| Formula | Space group | System | Functional | Result |
|---|---|---|---|---|
| AlCu$_{5}$P | P4/mmm, #123 | neutral vacancy on the Cu sublattice (12-fold site), supercell of 28 atoms | DFT-LDA | DOS near E$_{F}$ (about ±0.4 eV) 0.330 states/eV per atom |
| La3B4 | Immm | - | r2SCAN meta-GGA | lattice parameter a 3.184 Å; unit-cell edge length b 3.884 Å; c 22.40 Å; D$_{calc}$ 5.513 g/cm³; average nearest-neighbour interatomic distance 2.141 Å; closest atom–atom distance 1.644 Å |
| Nb$_{3}$Te | Pm-3n, #223 | As incorporated on the Nb sublattice, with 2.08% arsenic | r2SCAN meta-GGA | lattice parameter a 5.276 Å; average distance from the dopant site to its 14 nearest neighbors 3.143 Å; relative change in volume per atom 0.315 % |
| CrGe2 | Pnma | (001) surface, 4.1 Å film | PBEsol+DMFT | max. long-lived d moment (PM state) 3.595 Bohr magnetons; largest instantaneous d-shell moment m$_{inst}$ 3.809 Bohr magnetons |
| Co$_{2}$SrC$_{2}$ | I4/mmm, #139 | - | DFT (PBEsol) | DOS near E$_{F}$ (about ±0.4 eV) 0.295 states/eV per atom |
| Ag2CdSiSe2Te2 | Fmm2 | - | HSE06 hybrid DFT | calculated lowest direct band-gap energy E$_{dir}$ 1.028 eV |
| Cu$_{7}$PdPt$_{4}$ | P-3m1, #164 | Mn incorporated on the Cu sublattice (site 1 of 4), with 14.3% manganese | DFT-LDA | DOS near E$_{F}$ (about ±0.4 eV) 0.606 states/eV per atom; spin polarization P close to the Fermi level 9.62 %; total spin magnetic moment of the cell 2.405 Bohr magnetons; max. atomic spin moment m$_{s}$ 2.029 Bohr magnetons |
| HfSiO$_{4}$ | I4$_{1}$/amd, #141 | Ir incorporated on the Hf sublattice, on 1 of 8 sublattice sites | DFT (PBEsol) | total spin magnetic moment of the cell 1 Bohr magnetons; max. atomic spin moment m$_{s}$ 0.494 Bohr magnetons |
| AlTi$_{2}$N MAX phase | - | Li incorporated on the Ti sublattice, on 1 of 16 sublattice sites | DFT (PBEsol) | substitution energy E$_{sub}$ 2.0 eV |
| sillimanite (Al$_{2}$SiO$_{5}$) | Pnma, #62 | Cr incorporated on the Al sublattice (6-fold site), on 1 of 8 sublattice sites | r2SCAN+rVV10 | substitution energy E$_{sub}$ 2.4 eV |
| anti-PbCl2-type Cs$_{2}$S | - | (110) facet, 13.5 Å slab | DFT-LDA | EA 1.4 eV |
| FeIrGa | P-62m | (10-10) surface, 4.1 Å film | optPBE-vdW | net magnetic moment μ 1.1 μB per atom |